Simulation summary

Compound & System & Theory & Remark & ¹⁷O NMR quadrupolar coupling parameter C_Q [MHz] \\
\hline
low-density amorphous structure of InGaZnO4 at 4.75 grams per cubic centimetre & O atom (bonded to 1 Ga and 2 Zn; 3.82 Å from the defect) at interstitial H (charge -1; as a hydroxyl; nearest metals Ga at 2.3 Å, Zn at 2.4 Å, In at 2.6 Å, Zn at 2.9 Å and In at 3.0 Å) & LAK on r²SCAN geometries & such values missed their lab check; a learned potential made the glass; metals trap two of the electrons, and in HSE06 such forms are almost never as stable as charge +1 & 4.41 \\